DFT results

The magnesium–vacancy complex (MgAl–VAl) in w-AlN (charge 0, spin 1, about Cs symmetry, nucleus: Al with 4 N at 1.87 to 1.88 Å, 3.81 Å from the atom with the most spin, mean of 2 alike) was studied in r2SCAN on HSE06 geometries (remark: the ground state is unsure; may be spin-contaminated), where its quadrupole coupling constant C_Q(²⁷Al) equals 3.05 MHz and its spin density integrated over the atom's Voronoi cell equals -0.001 electrons.
Within HSE06, the magnesium–magnesium complex (MgAl–MgAl) in theta-Al2O3 (charge 0, spin 1, on the Al site with 6 O at a mean 1.93 Å and the Al site with 6 O at a mean 1.93 Å, about Ci symmetry, nucleus: Al with 6 O at 1.87 to 1.96 Å, 1.96 Å from the atom with the most spin, mean of 2 alike) is found to have a quadrupole coupling constant C_Q(²⁷Al) of 5.05 MHz, an electric field gradient asymmetry parameter of 0.60, a spin density integrated over the atom's Voronoi cell of -0.006 electrons, a N_s↑ − N_s↓ in the atom's PAW sphere of -0.002 electrons, a p-orbital spin population in the atom's PAW sphere of -0.003 electrons and a d contribution to the site's PAW-sphere spin magnetisation of -0.001 electrons.